Calculated properties

tetragonal Sn3Sb2As (space group I4/mmm)
functional: DFT (PBEsol)
N(E) within ~0.2 eV of EF: 0.443 states/eV per atom
VRH shear modulus G: 30.23 GPa
Hill-averaged Young's modulus: 78.11 GPa
elastic modulus C11: 102.4 GPa
elastic modulus C12: 63.21 GPa
elastic modulus C13: 22.18 GPa

orthorhombic ScPtZn (space group Cmcm), neutral Sc on the Zn site, 36 atoms per supercell
functional: r2SCAN meta-GGA
mean outward relaxation of the nearest neighbours around the defect: 0.057 Å
maximum atomic displacement in the host lattice: 0.126 Å

Föppl-structure dilithium peroxide, K atom occupying a Li lattice site (site 2 of 2), sublattice concentration 1/16
functional: DFT-LDA
remark: doubtful: it includes the strain energy of another functional's geometry
substitution energy E_sub: 3.98 eV

trigonal LiTiTe2(10-10) slab (space group P-3m1), t_film = 10.1 Å
functional: r2SCAN meta-GGA
net magnetization: 0.25 μ_B/atom